Ag5 Ni3 (space group No. 65) was studied in r2SCAN, where its density of states within about 0.4 eV of the Fermi energy equals 0.951 states/eV per atom, its DOS spin polarization near EF equals -53.68 %, its arithmetic mean of the Voigt and Reuss shear moduli equals 35.54 GPa, its Young's modulus (Voigt–Reuss–Hill average) equals 97.60 GPa, its largest on-site spin moment equals 0.532 μ_B and its Voigt-Reuss-Hill Poisson ratio ν_VRH equals 0.373. Within HSE06, Ni2RhAl4 (space group I4/mmm) is found to have a density of states within about 0.4 eV of the Fermi energy of 0.502 states/eV per atom. Within r2SCAN, Ga_Al in Al1 Cu3 Ti2 (space group No. 194) (1 out of 6) is found to have a density of states within about 0.4 eV of the Fermi energy of 0.627 states/eV per atom, a DOS spin polarization near EF of 14.43 %, a total spin magnetic moment of the cell of 18.03 μ_B and a largest on-site spin moment of 1.200 μ_B. Within r2SCAN, In_Au (site 1 of 2) in Au1 Cu1 Sn2 (space group No. 2) (1 out of 6) is found to have a density of states within about 0.4 eV of the Fermi energy of 0.350 states/eV per atom.